Simulation summary

Calculations on orthorhombic AlRu₃Ti₂ in Cmmm with DFT (r2SCAN) yield a mean atomic volume of 14.0 Å³ per atom.